Computed values

compound & space group & case & functional & remark & mean atomic volume [Å^3/atom] \\
\hline
Sb$_{3}$AlNAs$_{3}$ & #8 & - & HSE06 & doubtful: it relaxed to a cell whose proportions differ from the given one's by over 8% & 25.8 \\
Zr$_{2}$CO & #99 & - & SevenNet-l3i5 (machine-learned potential) & - & 13.0 \\
In$_{4}$N$_{3}$Sb & #160 & - & HSEsol & - & 19.1 \\
ScTiW$_{4}$ & #216 & - & SCAN & - & 17.4 \\
Nb2MoCo & P4/mmm & +2.4% uniaxial strain along [001] & HSE06 & - & 15.9 \\
KInRuH6 & P312 & - & PBEsol & - & 12.8 \\
Ru3Zn2Si & P2/m & - & PBEsol & - & 12.9 \\
Sn$_{3}$C$_{5}$ & #215 & - & MS1 & - & 13.0 \\